Calculated properties

Ag3Cu intermetallic in R-3m, #166, (10-10) surface plane, 8.1-Å-thick slab by vdW-DF3-opt2 => workfunction 4.68 eV
Sr2TeH2 in I4/mmm, #139, (100) surface plane, 12.3-Å-thick slab by HSE06 hybrid DFT => electron affinity (EA) 1.84 eV